DFT results

Task: estimate the r²SCAN+rVV10 result for rhombohedral BiCmTe₃ [R3m, rhombohedral].
Answer: magnitude of the Cm spin magnetic moment with spin-orbit coupling 6.67 μ_B and total ms (with SOC) 6.84 μB per formula unit

Q: What does r²SCAN+U give for monoclinic Mn1 O7 Si2 Yb1 [C2, monoclinic]?
A: The Yb-site μ_spin magnitude (incl. SOC) is 0.87 μ_B, the Mn-site μ_spin magnitude (incl. SOC) is 3.36 μ_B and the total ms (with SOC) is 4.91 μB per formula unit.

Task: estimate the r2SCAN result for monoclinic Cs3 F6 Hg1 [P2₁/c, monoclinic].
Answer: Hg-site μ_spin magnitude (incl. SOC) 0.33 μ_B

Task: estimate the r2SCAN result for orthorhombic Gd1 Pt2 Si1 [Pnma, orthorhombic].
Answer: Gd-site μ_spin magnitude (incl. SOC) 7.02 μ_B and total ms (with SOC) 7.17 μB per formula unit

Task: estimate the r2SCAN result for rhombohedral Al8 Eu3 Th1 [R3m, rhombohedral].
Answer: Eu-site μ_spin magnitude (incl. SOC) 6.81 μ_B and total ms (with SOC) 7.32 μB per formula unit

Q: What does r2SCAN give for tetragonal Hf1 Sc1 Zn2 [P4/mmm, tetragonal]?
A: The Sc-site μ_spin magnitude (incl. SOC) is 0.17 μ_B and the Hf-site μ_spin magnitude (incl. SOC) is 0.15 μ_B.

Task: estimate the r²SCAN+rVV10 result for monoclinic Ag2 Cl8 Li1 Np1 [P2/m, monoclinic].
Answer: Ag-site μ_spin magnitude (incl. SOC) 0.21 μ_B, Np-site μ_spin magnitude (incl. SOC) 2.67 μ_B and total ms (with SOC) 1.87 μB per formula unit

Q: What does r²SCAN+rVV10 give for orthorhombic Ag3 Br8 Os1 [C222, orthorhombic]?
A: The Os-site μ_spin magnitude (incl. SOC) is 1.12 μ_B.

Q: What does r²SCAN+U give for tetragonal Cu1 F6 Hg1 K2 [I4/m, tetragonal]?
A: The Cu-site μ_spin magnitude (incl. SOC) is 0.79 μ_B.

Q: What does r2SCAN give for rhombohedral Cm₂SeS [R-3m, rhombohedral]?
A: The magnitude of the Cm spin magnetic moment with spin-orbit coupling is 6.51 μ_B.

Q: What does r²SCAN+U give for RbTl2WF6 [C2/m]?
A: The W-site μ_spin magnitude (incl. SOC) is 1.48 μ_B and the total ms (with SOC) is 2.96 μB per formula unit.

Q: What does r2SCAN give for Mg2FePt9 [P4/mmm]?
A: The Fe-site μ_spin magnitude (incl. SOC) is 3.53 μ_B.

Task: estimate the r²SCAN+U result for orthorhombic Cs1 Np1 O6 W1 [Imma, orthorhombic].
Answer: Np-site μ_spin magnitude (incl. SOC) 1.68 μ_B

Q: What does r²SCAN+rVV10 give for monoclinic Ac1 Li1 Pu1 Te3 [P2₁/m, monoclinic]?
A: The Pu-site μ_spin magnitude (incl. SOC) is 5.15 μ_B.

Q: What does r2SCAN give for trigonal F6 Fr2 Tc1 [P-3m1, trigonal]?
A: The Tc-site μ_spin magnitude (incl. SOC) is 1.73 μ_B.

Task: estimate the r²SCAN+U result for CsRbNpF6 [P-31c].
Answer: Np-site μ_spin magnitude (incl. SOC) 2.45 μ_B and total ms (with SOC) 2.87 μB per formula unit